First-principles data

| Formula | Space group | System | Method | Result |
|---|---|---|---|---|
| TaCu3Zn2 | P4/mmm | neutral H interstitial, 24-atom cell | r²SCAN+SOC | N(E) within ~0.4 eV of E$_F$ 0.344 states/eV per atom |
| LaZnPS(11$\bar{2}$0) | R$\bar{3}$m, #166 | 6.5 Å film | PBEsol | surface energy per unit area 0.59 J/m^2 |